Calculated properties

r²SCAN run on AlVO4 (C2/m), (001) surface, 12.1 Å film finished: surface energy σ = 0.61 J m⁻²
TM run on LiNbO2 (No. 194), Co_Li, substituted fraction x = 1/8 finished: net spin magnetic moment per cell = 1.999 Bohr magnetons, largest atomic spin magnetic moment = 1.879 Bohr magnetons
optB88-vdW run on Ga5AlN4As2 (No. 8), neutral V_Ga (site 3 of 5), 36-atom cell, chemical potentials of the pure elements (remark: doubtful: it includes the strain energy of another functional's geometry) finished: formation enthalpy = 2.23 eV
r²SCAN run on Ta2Cu (No. 69) finished: average volume per atom = 16.0 Å^3/atom
r²SCAN run on La2Ni4AlP3 (No. 115), Hg_Al, substituted fraction x = 1/4 finished: lattice parameter a = 4.050 Å, unit-cell parameter c = 9.657 Å, average bond length at the dopant site (4 nearest neighbors) = 2.493 Å, ΔV/V (per-atom volumes) = 1.367 %
MS-B86bl run on Al2Ge2O7 (No. 11), neutral Al_Ge (site 1 of 2), simulation box of 44 atoms finished: net spin magnetic moment per cell = 1 Bohr magnetons, largest atomic spin magnetic moment = 0.397 Bohr magnetons
MACE-MPA-0 (machine-learned potential) run on Ti3VFe4(110) (No. 123), 8.2 Å thin film finished: surface energy σ = 2.37 J m⁻²
r2SCAN+D4 run on CaAg11Zn (No. 2) finished: DOS near EF (about ±0.4 eV) = 0.297 states/eV per atom
HSE06 run on Cd5Hg3S4Se4 (No. 160), neutral Hg_i, 48-atom cell, chemical potentials of the pure elements (remark: doubtful: it includes the strain energy of another functional's geometry) finished: formation enthalpy = 2.20 eV
MACE-MPA-0 (machine-learned potential) run on RhInBi(110) (No. 216), 6.8 Å thin film finished: surface energy σ = 0.59 J m⁻²
GGA-PBEsol run on CdHg3STe3 (Amm2) finished: calculated band gap Eg = 0.00 eV
r²SCAN run on BaSrIrBiO6 (P1) finished: B0 = 135 GPa
GGA-PBEsol run on Cs2S(010) (No. 62), 13.2 Å thin film finished: valence band maximum below the vacuum level = 2.82 eV
optPBE-vdW run on delafossite PdCoO2 (R-3m), Mo substituting for Co, 1 in 7 finished: DOS near EF (about ±0.4 eV) = 0.423 states/eV per atom, spin polarization around the Fermi energy = 17.55 %, net spin magnetic moment per cell = 2.418 Bohr magnetons, largest atomic spin magnetic moment = 1.448 Bohr magnetons
r²SCAN run on Lu4SeS3 (No. 221) finished: B0 = 106 GPa
MACE-MPA-0 (machine-learned potential) run on NbMo5Ir2 (No. 115), neutral V_Nb, 32-atom cell, chemical potentials of the pure elements finished: formation enthalpy = 2.87 eV
PET-OMAD-S (machine-learned potential) run on InSbSe4 (No. 10), Br_Se (next to 2 In, 1 Sb and 1 Se), substituted fraction x = 1/16 (remark: doubtful: it includes the strain energy of another functional's geometry) finished: energy of substitution = -1.13 eV
HSE06 run on CaHfV2O8 (I-4m2) finished: calculated band gap Eg = 4.14 eV
r²SCAN run on Zr2TiNbN4 (No. 99), Cl_N (next to 4 Nb, 1 Ti and 1 Zr), substituted fraction x = 1/16 finished: energy of substitution = 4.28 eV
HSE06 run on Pb3Sn2Se4Te(11-20) (No. 160), 8.6 Å thin film finished: calculated min. direct gap = 1.441 eV
HSE06 run on TaWGe2Si2 (No. 123), neutral Si_Ge, simulation box of 24 atoms finished: DOS near EF (about ±0.4 eV) = 0.192 states/eV per atom
LDA run on Sc5GaTe4(100) (No. 87), 9.1 Å thin film finished: DOS near EF (about ±0.2 eV) = 0.719 states/eV per atom
GGA-PBEsol run on tetragonal CsO2(001) (No. 139), 14.3 Å thin film finished: E_vac − EF = 4.09 eV
GGA-PBEsol run on Mg2RhNiSb2(010) (No. 72), 18.6 Å thin film finished: calculated band gap Eg = 0.00 eV